The (100) face of TiPdNiAu (space group I-4m2, No. 119) (11.5 Å thin film) was studied in r²SCAN, where its work function equals 4.5 eV.
The (11-20) face of CoPtGe4 (space group R-3m, No. 166) (4.1 Å thin film) was studied in HSE06, where its work function equals 4.5 eV.
Within PBEsol, the (110) face of Ti3Ru2 (space group P4/mmm, No. 123) (4.3 Å thin film) is found to have a work function of 4.3 eV.
The (110) face of RhInBi (space group F-43m, No. 216) (20.5 Å thin film) was studied in HSE06, where its work function equals 4.4 eV.
The (10-11) face of ZrCo6Si6 (space group P6/mmm, No. 191) (11.0 Å thin film) was studied in PBEsol, where its work function equals 5.0 eV.
Within HSE06, the (001) face of Pd4Au3Sn2 (space group C2/m, No. 12) (8.4 Å thin film) is found to have a work function of 4.8 eV.
The (11-20) face of ScCrAs2 (space group R-3m, No. 166) (7.5 Å thin film) was studied in LDA, where its work function equals 4.5 eV.
Within r²SCAN, the (311) face of CuSn2 (space group Fm-3m, No. 225) (9.6 Å thin film) is found to have a work function of 4.2 eV.